{"compound": "NbLi3O4", "space_group": "Pmn2_1, orthorhombic", "method": "r2SCAN", "maximum longitudinal piezoelectric coefficient e33* [C m⁻²]": 1.30, "maximum d33 over all directions [pC/N]": 43.0, "maximum piezoelectric strain constant in shear [pC/N]": 45.1, "unsigned hydrostatic piezo coefficient dh [pC/N]": 14.0, "longitudinal piezoelectric g constant maximised over direction [mV m/N]": 331, "highest electromechanical coupling constant K² (thickness mode) [%]": 28.4}
{"compound": "Fe2P-type Pt2Ge", "system": "electron carriers", "method": "HSE06+SOC", "thermoelectric power (TEP) at 300 K with doping of 1e+18 per cubic centimetre [μV K⁻¹]": 2, "thermoelectric power (TEP) at 300 K with doping of 1e+19 per cubic centimetre [μV K⁻¹]": 2, "thermoelectric power (TEP) at 300 K with doping of 1e+20 per cubic centimetre [μV K⁻¹]": 2, "thermoelectric power (TEP) at 300 K with doping of 1e+21 per cubic centimetre [μV K⁻¹]": 3}
{"compound": "Ir3VCa2", "space_group": "P6_3/mmc, hexagonal", "method": "r2SCAN", "a-axis plasma energy [eV]": 3.4, "ħω_p,c [eV]": 4.5}
{"compound": "Sr3BCNCl2", "space_group": "Pnma, orthorhombic", "system": "T = 300 K", "method": "r2SCAN", "median phonon group velocity (heat-carrying modes, minimum-κ direction) [km s⁻¹]": 1.5, "median lifetime of heat-carrying phonons along the direction of lowest thermal conductivity [ps]": 3.8}
{"compound": "Sc4BCl6", "space_group": "Pbam, orthorhombic", "system": "T = 300 K", "method": "r2SCAN", "remark": "metallic, and in good metals electrons carry most of the heat; the lattice part leaves out scattering by electrons, so may be too high", "lattice thermal conductivity κL [W/m·K]": 4.6, "monoisotopic lattice thermal conductivity [W/m·K]": 4.8, "lattice thermal conductivity at a grain size of 100 nm [W/m·K]": 3.3, "phonon thermal diffusivity [mm²/s]": 3.0, "constant-volume heat capacity [MJ/(m³ K)]": 1.55, "anharmonic linewidth/frequency (heat-capacity-weighted, %)": 1.1}
{"compound": "Ba3Sr2Si2N6", "space_group": "C2/c", "system": "at 300 K", "method": "r2SCAN", "cubic force at classical thermal amplitudes (% of harmonic)": 15, "4ph percentage of the scattering rate of heat-carrying modes": 8, "wave-like tunneling share of κL in percent": 12}
{"compound": "HfMoAs", "space_group": "P-62m", "method": "PBEsol+SOC", "intraband plasma frequency Ωp [eV]": 2.2, "RMS Fermi speed [×10⁶ m/s]": 0.28, "spin-summed Fermi-level DOS [per eV per atom]": 0.39, "dimensionless electron–phonon coupling (EPC) strength λ": 0.29, "transport electron-phonon coupling constant": 0.30, "phonon energy at which the cumulative transport electron-phonon coupling reaches half its total [meV]": 18}
{"compound": "SnNiO3", "space_group": "R-3, rhombohedral", "method": "r²SCAN+U", "mean atomic volume [Å³/atom]": 11.2}
{"compound": "TiPtSr2O6", "space_group": "I4/m, tetragonal", "method": "HSE06", "optical dielectric constant": 5.63, "refractive index": 2.37, "refractive index anisotropy (Δn)": 0.001, "below-bandgap Fresnel reflectance": 0.166, "electronic polarizability [Å³ per formula unit]": 17.5}
{"compound": "Na2MnCl4", "space_group": "Pbam", "method": "r²SCAN+U", "frequency of the highest phonon mode [cm^-1]": 281, "highest longitudinal-optic mode frequency at the Brillouin zone centre [cm^-1]": 281, "arithmetic mean of the phonon frequencies [cm^-1]": 149, "Debye temperature from the mean phonon frequency [K]": 286, "width of the largest phonon bandgap [cm^-1]": 0, "ZPE [meV per atom]": 27.7}
{"compound": "Ir2S3", "space_group": "Pbcn, orthorhombic", "method": "r²SCAN+SOC", "remark": "The undoped crystal's own electrons and holes change the coefficient by 10 μV/K or more up to 10¹⁸ per cm³ at 900 K, and the second set's often at heavier doping and lower temperature too. Those values hang on the gap, and on giving electrons and holes the same relaxation time. r2SCAN usually makes a gap too narrow. HSE06 gives these bands a gap of 1.70 eV", "undoped Seebeck coefficient at 600 K [μV K⁻¹]": 142, "undoped Seebeck coefficient at 900 K [μV K⁻¹]": 114}
{"compound": "tetragonal inverse spinel Zn2GeO4", "method": "r2SCAN", "maximum polar-mode LO frequency ωLO [cm^-1]": 710}
{"compound": "In2CaBa2O6", "space_group": "I4/mmm, tetragonal", "system": "electron carriers", "method": "HSE06+SOC", "thermoelectric power (TEP) at 900 K with doping of 1e+18 per cubic centimetre [μV K⁻¹]": -518, "thermoelectric power (TEP) at 900 K with doping of 1e+19 per cubic centimetre [μV K⁻¹]": -323, "thermoelectric power (TEP) at 900 K with doping of 1e+20 per cubic centimetre [μV K⁻¹]": -145}
{"compound": "SnCu2F8", "space_group": "C2/m, monoclinic", "method": "r2SCAN", "rms displacement of F along the a axis at 298 K [Å]": 0.122, "rms vibrational amplitude of F in the b direction at 298 K [Å]": 0.132, "root mean square atomic displacement (F, ∥ c, 298 K) [Å]": 0.143}
{"compound": "GaCoCuF6", "space_group": "P-31c, trigonal", "system": "T = 300 K", "method": "r²SCAN+U", "lattice thermal conductivity along the a axis within a single 100 nm grain [W/m·K]": 1.8, "κL along b in a single 100 nm grain [W/m·K]": 1.8, "grain-interior phonon thermal conductivity parallel to c at 100 nm grain size [W/m·K]": 0.80}
{"compound": "GaMnGd3S7", "space_group": "P6_3, hexagonal", "system": "T = 600 K", "method": "r2SCAN", "lattice thermal conductivity κL [W/m·K]": 0.97, "monoisotopic lattice thermal conductivity [W/m·K]": 0.98, "lattice thermal conductivity at a grain size of 100 nm [W/m·K]": 0.81, "phonon thermal diffusivity [mm²/s]": 0.51, "constant-volume heat capacity [MJ/(m³ K)]": 1.91, "anharmonic linewidth/frequency (heat-capacity-weighted, %)": 5.3}
{"compound": "U2O9P2", "space_group": "Cmce, orthorhombic", "method": "r²SCAN+U", "mean atomic volume [Å³/atom]": 15.8}
{"compound": "quadruple perovskite Fe4Cu3TmO12", "space_group": "Im-3, cubic", "method": "r²SCAN+U", "remark": "4f levels left out", "calculated band gap [eV]": 0.94}
{"compound": "γ-MnO2", "space_group": "C2/m, monoclinic", "system": "T = 600 K", "method": "r²SCAN+U", "cubic force at classical thermal amplitudes (% of harmonic)": 17, "4ph percentage of the scattering rate of heat-carrying modes": 6, "wave-like tunneling share of κL in percent": 2}
{"compound": "Ni3O4", "space_group": "Cmmm, orthorhombic", "method": "r²SCAN+U", "frequency of the highest phonon mode [cm^-1]": 663, "highest longitudinal-optic mode frequency at the Brillouin zone centre [cm^-1]": 661, "arithmetic mean of the phonon frequencies [cm^-1]": 397, "Debye temperature from the mean phonon frequency [K]": 762, "width of the largest phonon bandgap [cm^-1]": 0, "ZPE [meV per atom]": 73.9}
{"compound": "PdMg2Sr", "space_group": "Cmcm, orthorhombic", "method": "r2SCAN", "superconducting transition temperature for μ* = 0.10 [K]": 0.00, "superconducting transition temperature for μ* = 0.16 [K]": 0.00}
{"compound": "Zn2SrP2", "space_group": "P-3m1, trigonal", "method": "r2SCAN", "static εr": 16.9}
{"compound": "ordered CuIn0.5Al0.5Se1.5S0.5", "space_group": "P1, triclinic", "method": "r²SCAN+SOC", "remark": "The undoped crystal's own electrons and holes change the coefficient by 10 μV/K or more up to 10¹⁹ per cm³ at 900 K, and the second set's often at heavier doping and lower temperature too. Those values hang on the gap, and on giving electrons and holes the same relaxation time. r2SCAN usually makes a gap too narrow. HSE06 gives these bands a gap of 1.55 eV", "undoped conductivity σ divided by scattering time τ at 600 K [×10¹⁸ per Ω m s]": 0.0027, "undoped conductivity σ divided by scattering time τ at 900 K [×10¹⁸ per Ω m s]": 0.068}
{"compound": "ZrPdGe", "space_group": "Pnma", "method": "r2SCAN", "mean vibrational wavenumber of the Zr sublattice [cm^-1]": 164, "mean vibrational wavenumber of the Pd sublattice [cm^-1]": 137, "mean vibrational wavenumber of the Ge sublattice [cm^-1]": 194}
{"compound": "FeDy6Sb2", "space_group": "P-62m, hexagonal", "method": "r²SCAN+rVV10", "percent change in lattice parameter a per 1% change in volume": 0.28, "percent expansion of the c axis for 1% volume expansion": 0.43}
{"compound": "MoBa2O5", "space_group": "Pna2_1, orthorhombic", "method": "HSE06", "optical dielectric constant": 4.05, "refractive index": 2.01, "refractive index anisotropy (Δn)": 0.070, "below-bandgap Fresnel reflectance": 0.113, "electronic polarizability [Å³ per formula unit]": 14.9}
{"compound": "CuHo3GeS7", "space_group": "P6_3, hexagonal", "method": "r2SCAN", "optical dielectric constant": 7.12, "vibrational part of the static dielectric constant": 7.85, "refractive index": 2.67, "refractive index anisotropy (Δn)": 0.034, "below-bandgap Fresnel reflectance": 0.207, "electronic polarizability [Å³ per formula unit]": 38.7}
{"compound": "Sn2P2S6", "space_group": "Pc, monoclinic", "system": "T = 300 K", "method": "r²SCAN+rVV10", "median MFP of heat-carrying phonons [nm]": 27, "median velocity of the phonons responsible for heat conduction [km s⁻¹]": 1.9, "κ-weighted median phonon relaxation time [ps]": 12}
{"compound": "Bi4AgF13", "space_group": "I-4, tetragonal", "system": "hole transport", "method": "HSE06+SOC", "remark": "The holes are so heavy that they may hop rather than move in bands, which the calculation assumes", "thermoelectric power (TEP) at 300 K with doping of 1e+18 per cubic centimetre [μV K⁻¹]": 790, "thermoelectric power (TEP) at 300 K with doping of 1e+19 per cubic centimetre [μV K⁻¹]": 592, "thermoelectric power (TEP) at 300 K with doping of 1e+20 per cubic centimetre [μV K⁻¹]": 393, "thermoelectric power (TEP) at 300 K with doping of 1e+21 per cubic centimetre [μV K⁻¹]": 188}
{"compound": "TaTi3C4", "space_group": "Pm-3m, cubic", "method": "r2SCAN", "lattice vibrational free energy at 50 K [meV per atom]": 80, "lattice vibrational free energy at 100 K [meV per atom]": 79, "lattice vibrational free energy at 200 K [meV per atom]": 73, "lattice vibrational free energy at 298 K [meV per atom]": 62, "lattice vibrational free energy at 600 K [meV per atom]": -7, "lattice vibrational free energy at 1000 K [meV per atom]": -153}
{"compound": "SnAl2O4F2", "space_group": "Pnma, orthorhombic", "system": "T = 300 K", "method": "r2SCAN", "median MFP of heat-carrying phonons [nm]": 46, "median velocity of the phonons responsible for heat conduction [km s⁻¹]": 3.3, "κ-weighted median phonon relaxation time [ps]": 13}
{"compound": "SrPF7", "space_group": "P-1, triclinic", "method": "r2SCAN", "constant-volume specific heat (Cv, 298 K) [kJ/(kg K)]": 0.662}